{"compound": "GaN", "system": "Sc at the Ga position neighboring Cd at the Ga position (ScGa–CdGa), charge 0, spin 1/2, about Cs symmetry, nucleus: Cd with 4 N at 2.14 to 2.28 Å, part of the defect, 2.28 Å from the atom with the most spin", "method": "DD-PBE0 on HSE06 geometries", "Voronoi spin population of the atom [electrons]": 0.041}
{"compound": "clean W(110)", "system": "surface W atom (bonded to 10 W, and to Cl of the adsorbate; level with the adsorbate-free surface's top heavy atom; one of 3 alike) beside intact adsorbed SiCl4, areal coverage of 0.88 per square nanometer", "method": "PBEsol ΔSCF on r2SCAN+rVV10 geometries", "remark": "its lab check passed, but had no case like this; at best metastable, as a reacted form is lower", "W 4f7/2 BE (vs. EF, one-point calibration to experiment) [eV]": 31.23, "W 4f7/2 binding energy shift relative to the substrate peak [eV]": -0.16}
{"compound": "CoSi2(111) (bare, Si-Co-Si termination)", "system": "I atom (in HfI3; bonded to Hf, and to Si of the surface; one of 2 alike) of reacted HfI4 (split into HfI3 (on Co and Si) and I (on Co and Si)), areal coverage of 0.91 per square nanometer", "method": "RPBE ΔSCF on r2SCAN+rVV10 geometries", "remark": "its lab check passed, but had no case like this; other products may be lower", "I 3d5/2 BE (vs. EF, one-point calibration to experiment) [eV]": 619.30}
{"compound": "monolayer PtS2 on a polar monolayer of α-In2Se3-type Al2Te3", "system": "2×2 on √3×√3 cells, rotated by 30°, the polar layer strained to fit, the polar layer's dipole towards PtS2, which lies on its fourfold side", "method": "optB86b-vdW", "remark": "not checked against measurements; rough, as the gap is nearly or fully closed", "CBO (PtS2 CBM minus polar-layer CBM) [eV]": -0.951, "conduction band minimum of PtS2 relative to the vacuum level below the polar layer [eV]": -5.661}
{"compound": "interstitial O defect in the near-interface region of a SiO2/4H-SiC(11-20) stack", "system": "0.0 Å from interface 1 in a-SiO2, bonded to 3 Si for q = +2 and to 2 Si for q = -2", "method": "TASK", "remark": "one site in one model; the defect moves or rebonds away from this site; the same calculation in HSE06 missed its lab check", "effective U for charge state -1 [eV]": -1.16}
{"compound": "HfO4Zr", "space_group": "#7", "system": "Ta at the Hf position neighboring N at the O position (TaHf–NO), polar orthorhombic, layer-by-layer Hf/Zr ordering on (001), defect charge +1, total spin 1/2, O site (nearest neighbors: 2 Hf + 1 Zr, avg. 2.11 Å), defect point group ≈ C1", "method": "r2SCAN on HSE06 geometries", "remark": "this charge is never the stable one", "total net spin on hafnium atoms [electrons]": 0.00, "total net spin on nitrogen atoms [electrons]": 0.81, "total net spin on oxygen atoms [electrons]": 0.22, "total net spin on tantalum atoms [electrons]": -0.01, "total net spin on zirconium atoms [electrons]": -0.01}
{"compound": "RhSi", "space_group": "Pnma", "system": "Cu migration by the interstitial mechanism, axes b < a < c", "method": "optB86b-vdW on r2SCAN geometries", "remark": "not checked against measurements", "migration energy along [010] [eV]": 1.01, "migration barrier within the (100) plane [eV]": 1.53, "activation energy for migration in three dimensions [eV]": 1.82, "formation energy of the highest transition state for Cu migration, referenced to bulk Cu [eV]": 2.91}
{"compound": "a-InGaO (In:Ga = 1:5)", "system": "O atom (bonded to 1 In and 2 Ga; 3.91 Å from the defect) at interstitial H (charge -1; as a hydroxyl; nearest metals Ga at 2.2 Å, Ga at 2.3 Å, In at 2.7 Å, Ga at 3.3 Å and Ga at 3.6 Å)", "method": "HSE06 on r2SCAN geometries", "remark": "such values missed their lab check; a learned potential made the glass; the structure isn't a minimum in HSE06; it may ionize in a larger cell; metals trap two of the electrons, and in HSE06 such forms are almost never as stable as charge +1", "oxygen-17 quadrupolar coupling C_Q [MHz]": 5.39}
{"compound": "dissociation of adsorbed SiH2Cl2 into SiH2Cl* and Cl* on the Ni/Si-terminated (111) surface of NiSi at a Cl precoverage of 6.9 nm⁻²", "system": "simulation cell of 1.16 nm² in the surface plane", "method": "r2SCAN+rVV10//rev-vdW-DF2", "remark": "not checked against measurements; the layer rearranges into a higher form than its reference, and a lower one may exist", "ΔE of reaction with adsorbates at infinite separation [eV]": -0.12}
{"compound": "reaction Mo(CH2CHCH2)Cp(CO)2* → Mo(cyclo[CCHCHCHCH])(CH2CHCH2)(CO)2* + H* on Mo(321) precovered with 10.8 NH per nm²", "system": "simulation cell of 1.67 nm² in the surface plane", "method": "harmonic transition-state theory on optB88-vdW//rev-vdW-DF2", "remark": "the same calculation in rev-vdW-DF2 missed its lab check on clean surfaces' barriers; the barrier may be far too high, as the top wasn't joined to the reactant; any barrier to entering the layer is left out; no saddle, as the path falls straight to the products; may be too fast, as any rise to the separated fragments isn't counted", "log₁₀ of the reaction probability per gas-surface collision at 300 °C, without blocking by the layer": -4.4}
{"compound": "wurtzite AlN co-doped with Zn (8.33% of cation sites) and Hf (8.33% of cation sites)", "system": "film orientation (0001), +1% biaxial strain, single quasi-random Al40Zn4Hf4N48 supercell, lowest unconstrained path located for switching 48 formula units", "method": "r2SCAN+rVV10", "remark": "not checked against measurements", "ferroelectric switching barrier [meV per formula unit]": 77.6}
{"compound": "fluorinated α-Al2O3(0001), with 10.2 F per nm²", "system": "ligand transfer F* + Si(CH3)3(NMe2) → NMe2* + SiF(CH3)3, which hands NMe2 to a top Al atom (originally bonded to 2 O and 2 F), 1.37 nm² cell", "method": "r2SCAN+rVV10", "remark": "this method missed its lab check on barriers; the starting site has a lower form", "ΔE‡ relative to the adsorbed state [eV]": 1.24, "transition-state energy vs. reactants at infinite separation [eV]": -0.42, "reverse activation energy from the adsorbed products [eV]": 0.22, "max_(i<j) (Ej − Ei) along the reaction path, including desorption [eV]": 1.37}
{"compound": "O interstitial in a TiN(001)/amorphous Al2O3/TiN(001) stack", "system": "2.1 Å into the electrode, measured from interface 1, 8.6×10¹³/cm²", "method": "GGA-PBEsol", "remark": "one site in one model; the defect moves or rebonds away from this site; includes a wider rearrangement of the stack; only its sign was checked against measurements", "shift of the metal/oxide barrier for electrons (positive toward higher effective work function) [eV]": -0.08}
{"compound": "wurtzite Ga0.67Sc0.33N(0001) capacitor with Re(0001) electrodes under short-circuit boundary conditions", "system": "monodomain ordered-alloy slab of 8 cation planes, minority cations forming zigzag chains, hcp Re strained to be commensurate with the slab", "method": "r2SCAN+rVV10", "remark": "not checked against measurements", "average out-of-plane polar off-centering of cations relative to anions in the bulk [Å]": 0.58}
{"compound": "bare (100) facet of ZrN", "system": "etch step CF4(g) → CF3 (on 2 Zr) + F (on 1 Zr) (CF4 breaking its C-F bond), lateral cell area of 1.36 nm²", "method": "rev-vdW-DF2//r2SCAN+rVV10", "remark": "not checked against measurements; its electronic state is in doubt", "E_ads of the reactant prior to reaction (more negative = stronger binding) [eV]": -0.21, "reaction energy from the separated reactants to the product [eV]": -3.39}
{"compound": "added Ni atom in a-TiSi2O6", "system": "charge +2, Fermi level at the gap centre, ⟨lowest-energy site⟩ averaged over the simulation cells", "method": "r2SCAN+rVV10 on r2SCAN geometries", "remark": "not checked against measurements; a learned potential made the glass; the glass settled further in some cells", "solution energy with respect to elemental bulk Ni [eV]": 0.32, "E_sol vs. isolated Ni atom [eV]": -4.52}
{"compound": "am-HfO2 with a surface OH concentration of 6.7 per nm²", "system": "Hf atom (in Cl2Hf; bonded to 2 Cl, and to 4 O of the surface) of the adsorbed product of the step O-H* + O-HfCl3* → (O)2HfCl2* + HCl (earlier: HfCl4 binds at O-H and loses Cl as HCl), areal coverage of 0.84 per square nanometer", "method": "PBEsol ΔSCF on r2SCAN+rVV10 geometries", "remark": "its lab check passed, but had no case like this; one small patch, and a learned potential made the glass; its calibration, in a metal, may not carry over; the product may have lower forms; less sure for a transition metal in a compound", "BE(Hf 4f7/2) relative to E_vac of the surface prior to adsorption (single-line experimental calibration) [eV]": 20.64}
{"compound": "non-polar orthorhombic (Pbcn) Hf0.5Zr0.5O2 with Sc on 6.25% of the cation sites and H on 3.12% of the anion sites", "system": "stress-free, one quasi-random Hf15Zr15Sc2O62H2 cell", "method": "HSE06 on r2SCAN+rVV10 geometries", "remark": "not checked against measurements", "computed bandgap (counting any defect levels) [eV]": 5.96}
{"compound": "second intermediate in the aqueous cleavage of the Si-Si bond of Si(SiH3)3-SiH3 (a cluster model of silicon) by NH2O⁻", "system": "3 further explicit waters, etchant at 1 mol/L, associative path; at this point: with the bond broken and a new group on the center", "method": "B3LYP-D4/C-PCM", "internuclear distance of the scissile Si–Si bond to the leaving group [Å]": 3.820, "interatomic distance between Si and O in the new bond [Å]": 1.717, "bond angle between the newly attached and departing groups [°]": 178}
{"compound": "α-cristobalite SiO2(101) slab with single (Q3) silanols at a coverage of 4.9 nm⁻²", "system": "F atom (in F4P; bonded to P; F-P 1.60 Å; one of 2 alike) of reacted PF5 (split into F4HOP (with OH from the slab, with no bond to the surface) and F (on Si)), areal coverage of 0.61 per square nanometer", "method": "HSE06 ΔSCF on r2SCAN+rVV10 geometries", "remark": "not checked against measurements; other products may be lower", "core-level F 1s binding-energy shift relative to F bonded to P in gaseous PF5, a mean over 5 such atoms [eV]": -2.24}
{"compound": "substrate-free ultrathin film of anatase-type TiO2 (parent space group I41/amd, (101) orientation, 6 cation layers)", "system": "unpassivated slab, 2×1 in-plane supercell, 1 La in place of Ti and 1 H interstitial per 39 Å², dopants in the outermost cation plane", "method": "PBEsol on r2SCAN+rVV10 geometries", "remark": "the same calculation in r2SCAN+rVV10 missed its lab check", "energy of segregation from the slab's innermost layers (negative when energetically favourable) [eV per La]": -1.231}
{"compound": "InGaZnO4 (amorphous)", "system": "O atom (bonded to 3 In and 1 Ga; 3.87 Å from the defect) at interstitial H (charge +1; as a hydroxyl; nearest metals In at 2.5 Å, Zn at 2.5 Å, Zn at 2.5 Å, Ga at 2.8 Å and Zn at 3.1 Å)", "method": "HSE06 on r2SCAN geometries", "remark": "such values missed their lab check; a learned potential made the glass", "oxygen-17 quadrupolar coupling C_Q [MHz]": 2.00}
{"compound": "Ga(OH)2(H2O)-NHGa(OH)2(H2O) + H2O2(aq) Ga-N bond-cleavage step without O-O scission, on a cluster model of GaN", "system": "extra explicit waters: 3, etchant: 1 M, path: new group binds to the metal first", "method": "ωB97M-V/SMD//B3LYP-D4", "remark": "this method missed its lab check; includes the metal's uptake of water; the metal may hold too few waters; forms with a further bridge, which can be much lower, were left out", "ΔGRC relative to isolated reactants (T = 25 °C) [kJ mol⁻¹]": -11.7, "Gibbs free energy of the intermediate (bond intact, new non-water ligand on the metal) relative to the separated reactants at 25 °C [kJ mol⁻¹]": -6.9, "ΔG(separated reactants → product complex) at 25 °C [kJ mol⁻¹]": -15.3}
{"compound": "Al2MgO4 spinel", "space_group": "#227", "system": "Si at the Mg position (SiMg), each chemical potential set to the energy per atom of the pure element", "method": "rev-vdW-DF2 with HSE06 band edges", "remark": "not checked against measurements", "formation energy with the Fermi level at midgap [eV]": 0.92, "stable charge state q at midgap EF [e]": 2}